First-principles data

1. Mn_Ni at the Σ3 (112)[11̄0] STGB in CsCl-type NiAl, substitutional at the most compressed Ni site, one solute per 0.80 nm²: r²SCAN (remark: not checked against measurements) energy of the segregated solute minus that of the solute on a substitutional site in bulk NiAl 0.04 eV